{"compound": "(11-20) Y2ScInN4 surface", "space_group": "R-3m, rhombohedral", "system": "film 5.0 angstroms in thickness", "method": "DFT (LDA)", "average distance from each atom to its closest neighbor [Å]": 2.155, "slab thickness between the outermost nuclei [Å]": 3.355, "shortest interatomic distance [Å]": 2.078}